First-principles data

Within rev-vdW-DF2, additional H adatom on Co/Si-terminated CoSi(100) already covered with 10.2 H per nm² (A = 1.56 nm²) is found to have a shortest H–Co bond length between adsorbate and surface of 1.48 Å.